{"compound": "clean monoclinic ZrO2(-111) surface", "system": "C atom (bonded to 2 O and C, and to O of the surface) of intact adsorbed CF3COOH, adsorbed at a surface density of 0.75 × 10¹⁴ per cm²", "method": "r2SCAN ΔSCF on r2SCAN+rVV10 geometries", "remark": "its lab check passed, but had no case like this; at best metastable, as a reacted form is lower; a bond of the surface opens", "BE(C 1s) relative to E_vac of the surface prior to adsorption (single-line experimental calibration) [eV]": 294.63}
{"compound": "Ru(0001), with a full layer of H in fcc hollows", "system": "C atom (in a molecule with no bond to the surface; bonded to 3 H and C; one of 3 alike) of intact adsorbed GaEt3, coverage 0.99 per nm²", "method": "RPBE ΔSCF on r2SCAN+rVV10 geometries", "remark": "its lab check passed, but had no case like this", "C 1s BE (vs. EF, one-point calibration to experiment) [eV]": 283.94}
{"compound": "bare β-Si3N4(0001)", "system": "C atom (in C5HF6O2; bonded to H and 2 C, and to Si of the surface) of reacted hexafluoroacetylacetone (enol) (split into C5HF6O2 (on N and Si) and H (on N)), coverage 0.67 per nm²", "method": "HSE06 ΔSCF on r2SCAN+rVV10 geometries", "remark": "its lab check passed, but had no case like this; the surface is metastable, as it has a lower form; other products may be lower", "BE(C 1s) relative to E_vac of the surface prior to adsorption (single-line experimental calibration) [eV]": 290.30}
{"compound": "α-cristobalite SiO2(101) with 4.9 single silanols per nm²", "system": "C atom (in C7H14HfN3; bonded to H, 2 C and Hf; one of 5 alike) of the adsorbed product of the step O-Hf(C5H5)(NMe2)2* + N2H4 → O-Hf(C5H5)(NMe2)(NHNH2)* + HNMe2 (earlier: HfCp(NMe2)3 binds at O-H and loses NMe2 as HNMe2), coverage 0.61 per nm²", "method": "r2SCAN ΔSCF on r2SCAN+rVV10 geometries", "remark": "its lab check passed, but had no case like this; the product may have lower forms", "BE(C 1s) relative to E_vac of the surface prior to adsorption (single-line experimental calibration) [eV]": 290.52}